Simulation summary

compound & space group & case & theory & result \\
\hline
AgTlO2 & R-3m & +1.2% biaxial strain in the (11-20) plane & SCAN+rVV10 & density of states within about 0.2 eV of the Fermi level 0.229 states/eV per atom; mean Fermi velocity 2.213 10⁵ m/s \\
Ti2InN & R-3m & - & N12 & density of states within about 0.2 eV of the Fermi level 0.637 states/eV per atom; mean Fermi velocity 2.540 10⁵ m/s \\
Ga5N2Sb3 & R3m & - & DFT (PBEsol) & density of states within about 0.2 eV of the Fermi level 0.175 states/eV per atom \\
ScNbMnFe & P42/mmc & +1.5% biaxial strain in the (001) plane & LDA (VWN) & density of states within about 0.2 eV of the Fermi level 1.100 states/eV per atom; largest spin moment on one atom 0.000 μB \\
Sc2TiIn & P4/mmm & - & DFT (LDA) & density of states within about 0.2 eV of the Fermi level 1.156 states/eV per atom; mean Fermi velocity 2.685 10⁵ m/s \\
TiPtNiZn & I-4m2 & - & LAK & density of states within about 0.2 eV of the Fermi level 0.346 states/eV per atom; mean Fermi velocity 2.120 10⁵ m/s \\
Nb2Ir2In & P4/mbm & - & LAK & density of states within about 0.2 eV of the Fermi level 0.513 states/eV per atom \\
PbCuO2 & Cmmm & - & LDA+U & density of states within about 0.2 eV of the Fermi level 0.370 states/eV per atom \\